Crystal & Space group & System & Method & V/N [Å³/atom] \\
\hline
Cr3P & No. 121 & under biaxial strain of -3% in the (110) plane & PBE & 11.0 \\
Sc2LaAlO6 & No. 146 & 12 GPa & PBE & 11.5 \\
beta-Sn3N4 & P63/m & -2% uniaxial strain along [0001] & PBE & 17.2 \\
TeMoN3F3 & Cm & - & PBE & 25.8 \\
CdSc2S4 & No. 39 & - & LDA & 24.5 \\
Ca2HfGeO6 & No. 123 & - & CHGNet 0.3.0 (machine-learned potential) & 12.4 \\
In3Al2P5 & No. 160 & - & GFN1-xTB (tight binding) & 24.4 \\
Pb3ZrTi2O9 & No. 65 & 4 GPa & PBEsol & 12.5 \\